crystal, space group, method, frequency of the strongest IR mode [1/cm], absolute infrared intensity of the most intense band [km/mol], total infrared absorption intensity [km/mol], largest ωLO among the polar modes [1/cm]
MgGa2GeO6, C2/c, r²SCAN, 289, 754, 5821, 870
Sr2GeS8O28, #14, r²SCAN, 1358, 1724, 21401, 1439
Ni(OH)2 (nickel hydroxide), #164, r2SCAN+U+rVV10 and HSE06, 514, 1065, 1916, 3798
Y2MnSnO6, #146, r2SCAN+U and HSE06, 417, 1725, 7829, 649
Sr6CoRu2O12, #12, r2SCAN+U and PBEsol+U, 632, 4084, 21072, 778
BaCaZnF6, Imma, r²SCAN, 189, 321, 2158, 481
Sr2CaSe3, #164, r2SCAN+rVV10 and r2SCAN, 166, 646, 1374, 250
BaRuO3 (barium ruthenate), #156, r2SCAN and PBEsol+U, 366, 4242, 5649, 669